- Co₃Pd (P4/mmm), neutral O in an interstitial position, 32-atom cell: PBEsol+DMFT max. long-lived d moment (PM state) 1.427 Bohr magnetons, maximum equal-time d-shell moment 1.814 Bohr magnetons
- TiMnPd₆Zn₈ (I4/mmm): PBEsol+DMFT max. long-lived d moment (PM state) 3.282 Bohr magnetons, maximum equal-time d-shell moment 3.457 Bohr magnetons
- Mg₂NbIr (F4̄3m), (1 1 0) face, 4.5 Å film: PBEsol+DMFT max. long-lived d moment (PM state) 0.329 Bohr magnetons, maximum equal-time d-shell moment 1.823 Bohr magnetons, quasi-particle mass in units of the bare band mass 1.203
- LaNb₂O₆ (C2/m): PBEsol+DMFT max. long-lived d moment (PM state) 0.004 Bohr magnetons, maximum equal-time d-shell moment 1.409 Bohr magnetons, quasi-particle mass in units of the bare band mass 1.108
- FeRhAl2 (P4/mmm): PBEsol+DMFT max. long-lived d moment (PM state) 0.443 Bohr magnetons, maximum equal-time d-shell moment 1.659 Bohr magnetons, quasi-particle mass in units of the bare band mass 1.498
- NbFeNiGa (I-4m2), Zn substituting for Fe, 1 in 8: PBEsol+DMFT max. long-lived d moment (PM state) 0.497 Bohr magnetons, maximum equal-time d-shell moment 1.810 Bohr magnetons
- Ni₃Cu (Imm2), (1 0 0) face, 4.9 Å film: PBEsol+DMFT max. long-lived d moment (PM state) 0.725 Bohr magnetons, maximum equal-time d-shell moment 1.029 Bohr magnetons, quasi-particle mass in units of the bare band mass 3.230
- MnFe₂Ni₃ (Amm2), (1 1 0) face, 3.7 Å film: PBEsol+DMFT max. long-lived d moment (PM state) 3.881 Bohr magnetons, maximum equal-time d-shell moment 3.971 Bohr magnetons
- MnRh3Ga2 (P-3m1), (11-20) surface, 4.2 Å film: PBEsol+DMFT max. long-lived d moment (PM state) 3.931 Bohr magnetons, maximum equal-time d-shell moment 4.040 Bohr magnetons
- VFe2Pt3, (110) film, about 8 Å thick ({110} on the underlying tetragonal axes): PBEsol+DMFT max. long-lived d moment (PM state) 2.818 Bohr magnetons, maximum equal-time d-shell moment 2.959 Bohr magnetons
- Co₂Pt₃Ni (P3̄m1): PBEsol+DMFT max. long-lived d moment (PM state) 1.593 Bohr magnetons, maximum equal-time d-shell moment 1.914 Bohr magnetons, quasi-particle mass in units of the bare band mass 3.453
- Zr₂V₃Mn (R3̄m), Nb-for-Zr substitution, 1 in 8: PBEsol+DMFT max. long-lived d moment (PM state) 0.287 Bohr magnetons, maximum equal-time d-shell moment 2.012 Bohr magnetons